Q: What does HSE give for Na₂SrCl₄ (space group Cmcm)?
A: The calculated E_gap is 6.48 eV.

Task: estimate the r²SCAN result for La₅GaSn₂ (space group I4/mcm).
Answer: La 5d orbital occupancy per atom 2.1, normalized first moment of the occupied La 5d projected density of states about E_F -1.44 eV, La 4f orbital occupancy per atom 0.1, normalized first moment of the occupied La 4f projected density of states about E_F -1.02 eV, Ga 4s orbital occupancy per atom 1.2 and normalized first moment of the occupied Ga 4s projected density of states about E_F -5.62 eV

Q: What does r²SCAN give for Cs3PbHg2F9 (space group P-3m1)?
A: The m_e* is 0.47 mₑ.

Q: What does r²SCAN give for Fe₈Al₃ (space group R3̄m)?
A: The net magnetic moment μ is 1.77 μB/atom.

Q: What does r²SCAN give for Hf2MnCo6 (space group Fmmm) (remark: metallic, and in good metals electrons carry most of the heat)?
A: The Pugh ratio (K/G) is 1.95, the longitudinal sound velocity is 5.17 km s⁻¹, the shear sound velocity is 2.86 km s⁻¹, the average elastic wave velocity v_m is 3.18 km s⁻¹, the Debye temperature is 401 K and the lower limit of lattice thermal conductivity is 1.1 W/mK.

Q: What does r2SCAN+rVV10 give for Sr₄PbSe₅ (space group I4/m)?
A: The average volume of strontium atoms by Bader partitioning is 19.5 Å³, the average volume of lead atoms by Bader partitioning is 26.4 Å³ and the average volume of selenium atoms by Bader partitioning is 39.5 Å³.

Task: estimate the r²SCAN result for Sc₂ZrIn₃ (space group P4/mmm).
Answer: lightness in the CIE L*a*b* color space 74, a* 1, b* coordinate in CIELAB colour space -1 and C* value in CIELAB color space 2

Task: estimate the r2SCAN+rVV10 result for Cs2FeSe2 (space group Ibam).
Answer: μ_0M 0.27 T

Task: estimate the r2SCAN+rVV10 result for Mn₂PS₆ (space group P3̄1m).
Answer: first-order pressure coefficient of the electronic gap 11.0 meV/GPa, calculated derivative of the band gap with respect to ln V -0.32 eV, calculated V(∂E_g^dir/∂V) -0.36 eV, relative change in magnetic moment per unit volumetric strain, (dM/M)/(dV/V) 0.28 and bulk modulus B 29.2 GPa

Q: What does r²SCAN give for Mn₂TiGa (space group P4/mmm)?
A: The absolute value of the nuclear quadrupole coupling constant of titanium is 10.9 MHz, the maximum titanium nuclear quadrupole resonance (NQR) frequency is 2.33 MHz, the electric field gradient V_zz at Ga is 3.04 ×10²¹ V/m², the Ga quadrupolar asymmetry parameter η_Q is 0.00, the absolute value of the nuclear quadrupole coupling constant of gallium is 12.6 MHz and the maximum gallium nuclear quadrupole resonance (NQR) frequency is 6.29 MHz.

Task: estimate the r2SCAN+U result for TlMnO₃ (space group C2/c).
Answer: separation of the two highest valence bands in the VBM spin channel 0.30 eV

Task: estimate the r²SCAN result for Ca2MgIn5 (space group I4/mmm).
Answer: imaginary dielectric function ε_2 (interband only) at 3 eV 5.3 and imaginary dielectric function ε_2 (interband only) at 5 eV 4.8

Q: What does r2SCAN+rVV10 give for LuPS4 (space group P21/c)?
A: The 46 component of the elastic stiffness tensor in Voigt notation is -7.4 GPa.

Task: estimate the r²SCAN result for PtCrHfO₆ (space group P4₂nm).
Answer: first-order pressure coefficient of the electronic gap 8.4 meV/GPa, calculated derivative of the band gap with respect to ln V -2.03 eV, calculated V(∂E_g^dir/∂V) -2.03 eV, relative change in magnetic moment per unit volumetric strain, (dM/M)/(dV/V) 1.14 and bulk modulus B 241 GPa

Q: What does r²SCAN give for LaMg6Zn6 (space group Immm)?
A: The 11 component of the elastic stiffness tensor in Voigt notation is 102 GPa, the 12 component of the elastic stiffness tensor in Voigt notation is 40.5 GPa, the 13 component of the elastic stiffness tensor in Voigt notation is 32.0 GPa, the 22 component of the elastic stiffness tensor in Voigt notation is 122 GPa, the 23 component of the elastic stiffness tensor in Voigt notation is 14.2 GPa and the 33 component of the elastic stiffness tensor in Voigt notation is 135 GPa.

Q: What does r²SCAN give for ZrTa₂Tc₃ (space group P4/mmm)?
A: The average volume of zirconium atoms by Bader partitioning is 13.2 Å³, the average volume of tantalum atoms by Bader partitioning is 14.0 Å³ and the average volume of technetium atoms by Bader partitioning is 19.2 Å³.

Task: estimate the HSE result for Li₂ScOsO₆ (space group P2₁/c).
Answer: calculated minimum direct band gap 0.84 eV

Task: estimate the r²SCAN result for Ca₃Au₄Zn₂Sn₂ (space group P3̄m1).
Answer: calcium 3d density of states at the Fermi energy per eV per calcium atom 0.50, gold 5d density of states at the Fermi energy per eV per gold atom 0.057, zinc 3d density of states at the Fermi energy per eV per zinc atom 0.004, tin 5s density of states at the Fermi energy per eV per tin atom 0.037 and tin 5p density of states at the Fermi energy per eV per tin atom 0.67

Task: estimate the r2SCAN+rVV10 result for 1T-RhTe2 (space group P-3m1).
Answer: unscreened intraband plasma energy 5.32 eV, minimum unscreened ħω_p over polarizations 4.31 eV, lowest plasmon energy 19.30 eV, −Re(ε)/Im(ε) at a wavelength of 633 nm 0.00, solar absorptivity of the opaque material 41 % and visible light transmission (VLT) through a 10 nm film 22 %

Q: What does r²SCAN give for orthorhombic AgInS₂?
A: The m_e* is 0.15 mₑ.

Q: What does r²SCAN give for Na₃Tm₂ScS₆ (space group C2/m) (remark: 4f levels left out)?
A: The energy above the convex hull is 4 meV per atom and the calculated density is 4.19 g/cm³.

Task: estimate the r²SCAN result for Zr3Pd2ZnAl3 (space group P-62m).
Answer: electronic density of states at the Fermi level N(E_F) 0.58 per eV per atom

Q: What does HSE give for Na3Rh3GeO8 (space group R-3m)?
A: The calculated E_gap is 3.18 eV.

Q: What does r²SCAN give for HfZrAuN (space group Cmcm)?
A: The 44 component of the elastic stiffness tensor in Voigt notation is 112 GPa, the 55 component of the elastic stiffness tensor in Voigt notation is 105 GPa and the 66 component of the elastic stiffness tensor in Voigt notation is 48.0 GPa.

Q: What does r²SCAN give for MnAu₆Zn₈ (space group R3̄)?
A: The Mn spin moment magnitude (with SOC) is 4.21 μB.

Q: What does r²SCAN give for U2Ta3Ge4 (space group Pnma)?
A: The DOS at E_F with SOC is 0.67 per eV per atom.

Q: What does r2SCAN shifted to the HSE06 gap give for Ag₂In₂SnS₆ (space group C2/m)?
A: The index of refraction at 589 nm for light polarized 37° from the c-axis is 3.05, the index of refraction along b at a wavelength of 589 nm is 3.10 and the principal refractive index at 589 nm (51° from a) is 3.30.

Q: What does r²SCAN give for SrIr₃Si₇ (space group R3̄c)?
A: The electric field gradient V_zz at Sr is 5.29 ×10²¹ V/m², the Sr quadrupolar asymmetry parameter η_Q is 0.00, the absolute value of the nuclear quadrupole coupling constant of strontium is 39.0 MHz and the maximum strontium nuclear quadrupole resonance (NQR) frequency is 6.50 MHz.

Task: estimate the HSE result for LiBa2AuSb2 (space group P-6m2).
Answer: calculated minimum direct band gap 0.12 eV and calculated E_g^SOC 0.00 eV

Q: What does r2SCAN+U give for Sr₂NbMoO₆ (space group C2/m)?
A: The effective hole mass m_h along the reciprocal axis a* is 1.6 mₑ, the effective hole mass along the crystallographic c axis is 3.4 mₑ and the b-axis hole effective mass is 3.5 mₑ.

Q: What does r2SCAN+rVV10 give for Cs₂La₁₀Co₂I₁₇ (space group C2/m)?
A: The avg. Bader charge (Cs) is 0.87 e, the avg. Bader charge (La) is 1.45 e, the avg. Bader charge (Co) is -2.05 e and the avg. Bader charge (I) is -0.72 e.

Task: estimate the r2SCAN+rVV10 result for Li₂ZrGeTe₄ (space group P2/m).
Answer: calculated E_g^SOC 0.00 eV